Calculated properties

crystal & symmetry & theory & valence spin splitting [meV] & valence spin splitting coefficient α [eV Å] & conduction spin splitting [meV] & conduction spin splitting coefficient α [eV Å] \\
\hline
C4H7LiO6 & P21/c & r²SCAN+SOC & 0.00 & 0.00 & 0.00 & 0.00 \\
KLaCdO3 & P21/m & r²SCAN+SOC & 0.00 & 0.00 & 0.00 & 0.00 \\